Computed values

HSE06+D3(BJ) run on C8H9N3O2Se2 (No. 2) finished: K0 = 13 GPa